Simulation summary

(100) CuAu surface (Pmmn), t$_{film}$ = 8.4 Å / EAM (force field) / specific surface energy: 1.64 J/m²
(0001) C40 tantalum disilicide surface, t$_{film}$ = 6.6 Å / GGA-PBEsol / specific surface energy: 2.59 J/m²
(010) CrTi$_2$Zr$_2$N$_5$ surface (Immm), t$_{film}$ = 4.4 Å / GGA-PBEsol / specific surface energy: 1.41 J/m²
(100) beta-gallium(III) oxide surface, t$_{film}$ = 18.2 Å / RPBE (remark: doubtful: it includes the strain energy of another functional's geometry) / specific surface energy: 0.31 J/m²
(100) NiZrGe$_2$ surface (Pmn2$_1$), t$_{film}$ = 3.9 Å / RPBE (remark: doubtful: it includes the strain energy of another functional's geometry) / specific surface energy: 0.91 J/m²
Au2O3 (Fdd2), (010) surface, 9.6 Å film / GGA-PBE (remark: doubtful: it includes the strain energy of another functional's geometry) / specific surface energy: 1.11 J/m²
(100) GeSiO$_4$ surface (P$\bar{4}$2$_1$m), t$_{film}$ = 6.5 Å / MACE-MPA-0 (machine-learned potential) / specific surface energy: 0.96 J/m²
(010) Zn$_2$NCl surface (Pna2$_1$), t$_{film}$ = 10.9 Å / MACE-MPA-0+D3(BJ) (machine-learned potential) / specific surface energy: 0.91 J/m²
CoNiAl2 (P4/mmm), (110) surface, 4.0 Å film / GGA-PBEsol / specific surface energy: 2.16 J/m²
(010) NiFeB$_2$ surface (Pmc2$_1$), t$_{film}$ = 3.9 Å / LDA (remark: doubtful: it includes the strain energy of another functional's geometry) / specific surface energy: 3.28 J/m²
(11$\bar{2}$0) CuPt-ordered AlInP$_2$ surface (R3m), t$_{film}$ = 6.0 Å / PW91 (remark: doubtful: it includes the strain energy of another functional's geometry) / specific surface energy: 0.76 J/m²
Ge2MoSi2Ta(100) surface (C2/m, #12), 8.1 Å slab / SevenNet-l3i5 (machine-learned potential) / specific surface energy: 0.90 J/m²